Simulation summary

adsorbate-free Si(001)-(2 × 1), reaction NH3(g) → NH2* + H* (dissociative adsorption) at facing atoms of two dimer rows (bare Si and bare Si), A_cell = 2.36 nm² by rev-vdW-DF2//r2SCAN+rVV10 (remark: r2SCAN+rVV10 missed its lab check on barriers; the path was followed in a higher electronic state) => activation energy E_a measured from the adsorbed state 1.11 eV, energy of the activated complex with the isolated reactants taken as zero -0.39 eV, barrier ΔE‡ to the back reaction 1.36 eV
hydroxylated (0001) surface of α-quartz SiO₂ with 9.7 geminal Si-OH groups per nm², etch step (*O)2SiF2 + SF4(g) → (*O)SiF3 + *OSF3 (SF4 breaking the Si-O back bond), A_cell = 1.44 nm² by HSE06-D3(BJ)//r2SCAN+rVV10 with a ωB97M-V cluster correction (remark: r2SCAN+rVV10 missed its lab check on barriers) => E_a (from the adsorbed state) 2.46 eV, transition-state energy minus the sum of the isolated reactant energies 1.97 eV, backward activation energy E_a,b 0.36 eV